First-principles data

| Compound | System | Method | Shortest fluorine–copper distance, from the molecule to the surface [Å] | Maximum fractional increase in the molecule's Mo-F bond length upon adsorption [%] | net charge of the adsorbed molecule by Bader charge analysis [e] |
|---|---|---|---|---|---|
| clean (100) facet of Cu | MoF6 adsorbed, supercell area of 1.01 nm² | r2SCAN+rVV10 | 2.02 | 12 | -1.13 |